| Compound | Case | Method | Remark | Result |
|---|---|---|---|---|
| amorphous SiO2 with 4.1 OH per nm², carrying the product of O-H* + MoCp2H2 → O-MoH(C5H5)2* + H2 | reaction MoH(C5H5)2* + H2 → MoH2(C5H5)* + CpH, supercell area 1.45 nm², p_gas = 10 Pa | transition-state theory on HSE06-D3(BJ)//r²SCAN+rVV10 | not checked against measurements; from a constrained structure, not a true saddle; one patch of a glass that a learned potential made; the precursor's own reaction is doubtful; the slab has a lower form; with estimated vibrations | log10 of net reaction events per site per second at 150 °C, disregarding competing reactions -18.7; log10 of net reaction events per site per second at 250 °C, disregarding competing reactions -14.5; log10 of net reaction events per site per second at 350 °C, disregarding competing reactions -11.6; log10 of net reaction events per site per second at 450 °C, disregarding competing reactions -9.6 |
| amorphous Si3N4 with surface densities of 4.3 NH2 and 4.3 NH per nm² | reaction N-H* + Hf(NMe2)4 → N-Hf(NMe2)3* + HNMe2 (Hf(NMe2)4 = tetrakis(dimethylamido)hafnium) at a full inhibitor layer of 1,2,4-triazole (bound by triazole + NH2* → C2H2N3* + NH3; 3.4 per nm²), less one molecule per cell,, supercell area 1.16 nm², p_gas = 10 Pa | transition-state theory on rev-vdW-DF2//r²SCAN+rVV10 | not checked against measurements; its edge-sharing tetrahedra may be unusually reactive; one patch of a glass that a learned potential made; the slab has a lower form; with estimated vibrations | log10 of net reaction events per site per second at 150 °C, disregarding competing reactions -7.5; log10 of net reaction events per site per second at 250 °C, disregarding competing reactions -7.2; log10 of net reaction events per site per second at 350 °C, disregarding competing reactions -7.1 |
| Cu (111), bare | reaction Si2Cl6 → Si(SiCl3)Cl2* + Cl* at a full inhibitor layer of butanethiol (bound by BuSH → C4H9S* + ½ H2; 6.1 per nm²), supercell area 1.48 nm², p_gas = 10 Pa | transition-state theory on r²SCAN+rVV10 | not checked against measurements; a surface atom is drawn up, over an unknown barrier; from a constrained structure, not a true saddle; its electronic state is in doubt; the final products' energy is unknown; with estimated vibrations | log10 of net reaction events per site per second at 250 °C, disregarding competing reactions -22.4; log10 of net reaction events per site per second at 400 °C, disregarding competing reactions -17.4; log10 of net reaction events per site per second at 550 °C, disregarding competing reactions -14.2 |
| amorphous HfO2 with 6.7×10¹⁴ OH/cm² | reaction O-[C3H9Si]* + Hf(OtBu)4 → O-Hf(OtBu)3* + [C3H9Si]OtBu (Hf(OtBu)4 = tetrakis(tert-butoxo)hafnium) at a full inhibitor layer of (dimethylamino)trimethylsilane (bound by SiMe3(NMe2) + H* → SiC3H9* + C2H7N; 2.5 per nm²), supercell area 1.19 nm², p_gas = 10 Pa | transition-state theory on HSE06-D3(BJ)//r²SCAN+rVV10 | not checked against measurements; crowded by its periodic images; one patch of a glass that a learned potential made; with estimated vibrations | log10 of net reaction events per site per second at 150 °C, disregarding competing reactions -22.8; log10 of net reaction events per site per second at 250 °C, disregarding competing reactions -20.0; log10 of net reaction events per site per second at 350 °C, disregarding competing reactions -18.1 |
| bare TiN(100) | reaction [C5HF6O2]* + MoCl5 → Cl* + [C5HF6O2]MoCl4* at a full inhibitor layer of hexafluoroacetylacetone (enol) (bound by Hhfac → C5HO2F6* + ½ H2; 2.8 per nm²), 1.78 nm² cell, gas at 10 Pa | transition-state theory on optB88-vdW//r²SCAN+rVV10 | not checked against measurements; from a constrained structure, not a true saddle; the adsorbed precursor is ionized, so this holds only at about one per cell; the final products' energy is unknown; with estimated vibrations | log10 of net reaction events per site per second at 250 °C, disregarding competing reactions -29.7; log10 of net reaction events per site per second at 400 °C, disregarding competing reactions -23.6; log10 of net reaction events per site per second at 550 °C, disregarding competing reactions -19.7 |
| amorphous Al2O3 with 7.2×10¹⁴ OH/cm² | reaction [CH3S]* + MoCl5 → Cl* + [CH3S]MoCl4 at a full inhibitor layer of methanethiol (bound by MeSH + OH* → CH3S* + H2O; 4.5 per nm²), supercell area 1.11 nm², p_gas = 10 Pa | transition-state theory on r²SCAN+rVV10 | not checked against measurements; from a constrained structure, not a true saddle; one patch of a glass that a learned potential made; the adsorbed product is only the whole precursor, with a bridging ligand; the products lie above the transition state; the slab has a lower form; with estimated vibrations | log10 of net reaction events per site per second at 250 °C, disregarding competing reactions 4.1; log10 of net reaction events per site per second at 400 °C, disregarding competing reactions 4.1; log10 of net reaction events per site per second at 550 °C, disregarding competing reactions 4.0 |
| Mo (110), bare | reaction GaCl3 → GaCl2* + Cl* at a full inhibitor layer of (dimethylamino)trimethylsilane (bound by SiMe3(NMe2) → SiC5H14N* + ½ H2; 2.0 per nm²), less one molecule per cell,, supercell area 1.54 nm², p_gas = 10 Pa | transition-state theory on rev-vdW-DF2//r²SCAN+rVV10 | not checked against measurements; an upper limit; other bonds change too; with estimated vibrations | log10 of net reaction events per site per second at 150 °C, disregarding competing reactions 4.3; log10 of net reaction events per site per second at 250 °C, disregarding competing reactions 4.2; log10 of net reaction events per site per second at 350 °C, disregarding competing reactions 4.2 |
| W (110), bare | reaction Mo(cht)(CO)3 → Mo(cht)(CO)2* + CO* (Mo(cht)(CO)3 = tricarbonyl(cycloheptatriene)molybdenum) at a full inhibitor layer of 3-hexyne (bound by hexyne → C6H9* + ½ H2; 3.4 per nm²), less one molecule per cell,, supercell area 1.48 nm², p_gas = 10 Pa | transition-state theory on rev-vdW-DF2//r²SCAN+rVV10 | not checked against measurements; a spectator ligand has slipped on or left its metal; from a constrained structure, not a true saddle; the rate leaves out the wait in a deeper state, so may be far too fast; the top may be a constrained point on the way into the layer; with estimated vibrations | log10 of net reaction events per site per second at 150 °C, disregarding competing reactions -2.3; log10 of net reaction events per site per second at 250 °C, disregarding competing reactions -2.8; log10 of net reaction events per site per second at 350 °C, disregarding competing reactions -3.1 |
| Ru (0001), bare | reaction HfCpCl3 → Hf(C5H5)Cl2* + Cl* (HfCpCl3 = trichloro(cyclopentadienyl)hafnium) at a full inhibitor layer of acetic acid (bound by AcOH → C2H3O2* + ½ H2; 7.6 per nm²), less one molecule per cell,, supercell area 1.57 nm², p_gas = 10 Pa | transition-state theory on optB88-vdW//r²SCAN+rVV10 | not checked against measurements; from a constrained structure, not a true saddle; the final products' energy is unknown; the inhibitors move aside, over an unknown barrier; with estimated vibrations | log10 of net reaction events per site per second at 150 °C, disregarding competing reactions -33.1; log10 of net reaction events per site per second at 250 °C, disregarding competing reactions -27.2; log10 of net reaction events per site per second at 350 °C, disregarding competing reactions -23.1 |